Q: What does PET-OMAD-S (machine-learned potential) give for AuGaSe2 (I-42m)?
A: The elastic constant C44 is 0.68 GPa and the Poisson's ratio (Hill average) is 0.370.

Q: What does MACE-MPA-0 (machine-learned potential) give for a (10-11)-oriented surface of Co3Ge2 (R-3m) (16.6 Å thick layer)?
A: The surface energy is 1.43 J/m².

Q: What does r²SCAN+D4 give for the S(Cl) defect in Cs4HClBr2 (P2/m) (on 1 of 4 sublattice sites) (remark: doubtful: it includes the strain energy of another functional's geometry)?
A: The substitution energy is 3.36 eV.

Q: What does LDA give for a (1 0 0)-oriented surface of TiCs2ClBr5 (I4mm) (14.9 Å thick layer)?
A: The calculated band gap is 1.49 eV.

Task: estimate the r2SCAN result for the Pt(Si) defect in orthorhombic BeSiN2 (Pna21) (on 1 of 8 sublattice sites) (remark: doubtful: the cell isn't fully relaxed).
Answer: calculated widest gap near the Fermi level 3.273 eV and calculated gap between filled and empty levels 0.555 eV

Q: What does BEEF-vdW give for La4H8Br3Cl (Pm) (remark: doubtful)?
A: The mean electron mass is 4.75 electron masses.

Q: What does r2SCAN give for an isolated sheet of Ga2Mn2Se5 (remark: not the ground state)?
A: The lattice constant a is 3.884 Å and the height between the outermost atoms is 12.78 Å.

Q: What does PBEsol give for the Sb(Hg) defect in ordered Cd0.75Hg0.25S0.5Te0.5 (Amm2) (on 1 of 4 sublattice sites)?
A: The calculated widest gap near the Fermi level is 0.591 eV and the calculated gap between filled and empty levels is 0.000 eV.

Task: estimate the r2SCAN result for a neutral Li interstitial in Na3Mg2BiO6 (C2/m) (36-atom cell, from the pure elements).
Answer: defect formation energy -0.05 eV

Task: estimate the AM05 result for Sb substituting for Mn in τ-MnAl (P4/mmm) (1 in 16).
Answer: density of states within about 0.4 eV of the Fermi level 0.623 states/eV per atom, spin polarisation near the Fermi level -33.31 %, net spin moment of the cell 36.18 μB and largest spin moment on one atom 2.637 μB

Q: What does PBEsol give for Ag substituting for Au in Pt3Au (C2/m) (1 in 9)?
A: The lattice constant a is 4.809 Å, the lattice constant b is 2.775 Å, the lattice constant c is 9.410 Å, the mean distance from the doped site to its 12 nearest neighbours is 2.810 Å and the change in volume per atom is -0.114 %.

Task: estimate the PBEsol result for the neutral H(i) defect in Ba3Se2Po (P-3m1) (24-atom cell, μ_i = μ_i(pure element)).
Answer: defect formation energy 1.38 eV

Task: estimate the PET-MAD-S 1.6 (machine-learned potential) result for Zn3Zr2Sc (P4/mmm) (remark: without LO-TO splitting).
Answer: top optical phonon 207 cm⁻¹

Task: estimate the PBEsol result for the Rh(Ni) defect (site 1 of 2) in Ni4SrO8 (R-3m) (on 1 of 8 sublattice sites).
Answer: lattice constant a 5.706 Å, lattice constant c 17.56 Å, mean distance from the doped site to its 6 nearest neighbours 1.979 Å and change in volume per atom 1.870 %

Q: What does PBEsol give for FeMnTa2 (Fm-3m)?
A: The volume is 13.9 Å³ per atom.

Task: estimate the PBEsol result for BiCa4Te2I (I4/mmm).
Answer: hole mass (harmonic mean over directions) 0.361 m_e, shear modulus (Hill average) 21.78 GPa, Young's modulus (Hill average) 54.12 GPa, elastic constant C11 86.87 GPa and elastic constant C12 12.26 GPa